DFT results

Formula & Case & Theory & Remark & Average H–O ICOHP of added H bonded to 1 O [eV] & Average covalent bond order ICOBI between H and O for newly added H bonded to 1 O \\
\hline
wurtzite ZnO(101̄0) (initially clean) at a coverage of 6.0 HCl/nm² & 1.34 nm² supercell & r2SCAN+rVV10 & from a provisional projection & -9.28 & 0.77 \\
surface obtained by adsorbing 7.5 HCl per nm² on bare a-HfO₂ & 1.20 nm² supercell & r2SCAN+rVV10 & a rebuilt layer, which a real surface needn't reach; from a provisional projection; one patch of a glass that a learned potential made & -9.08 & 0.75 \\
reconstructed clean β-Ga₂O₃(010) surface after adsorption of 15.3 HCl molecules per nm² & 1.37 nm² supercell & r2SCAN+rVV10 & a rebuilt layer, which a real surface needn't reach; from a provisional projection & -8.63 & 0.70 \\
rearranged amorphous SiO₂ with free OH groups after adsorption of 2.8 HF/nm² & 1.45 nm² supercell & r2SCAN+rVV10 & a rebuilt layer, which a real surface needn't reach; from a provisional projection; one patch of a glass that a learned potential made & -9.31 & 0.77 \\